DFT (LDA) gives monoclinic Pt10NiPd (Cm, No. 8) a density of states within about 0.4 eV of the Fermi level of 1.663 states/eV per atom, a spin polarisation near the Fermi level of -9.44 % and a largest spin moment on one atom of 0.652 μB.
DFT (LDA) gives orthorhombic Y2Ir4RhB4 (Fmmm, No. 69) (remark: doubtful: the average over energy may be far from the value at the Fermi level itself, and can even change the other way) a density of states within about 0.4 eV of the Fermi level of 0.280 states/eV per atom.